Simulation summary

| Formula | System | Theory | Remark | Result |
|---|---|---|---|---|
| (0001) face of beta-Si<sub>3</sub>N<sub>4</sub> carrying 6.0 OH and 6.0 NH groups per square nanometer | etch step (*N)SiF3 + HF(g) + NH3(g) → *NH + NH3(g) + SiF4(g) (HF breaking the last Si-N back bond, with NH3 as the proton's relay; once the site has reacted with 2 HF), 1.50 nm² cell | r2SCAN+rVV10 | a lower adsorbed state, with the proton already passed, may exist; a proton is already shared or passed in the adsorbed state; the surface is metastable, as it has a lower form | zero-point contribution to the activation barrier measured from the adsorbed reactant -0.07 eV; ZPE correction to the coadsorption energy of both molecules before reaction 0.19 eV |
| Si(100) 2×1 with both atoms of every dimer bearing one Cl | etch step (*Ge)2SiCl2 + Cl2(g) → (*Ge)SiCl3 + *GeCl (Cl2 breaking the Si-Ge back bond; once the site has reacted with 1 Cl2; Ge in place of three of the site's Si neighbours), 1.18 nm² cell | r2SCAN+rVV10 | includes the strain of a crowded layer | zero-point energy contribution to the activation energy from the adsorbed state 0.00 eV; ZPVE correction to the saddle-point energy relative to isolated reactants 0.01 eV; zero-point energy change upon adsorption prior to reaction 0.02 eV; zero-point energy correction to the reaction energy, from separated reactants to product 0.04 eV |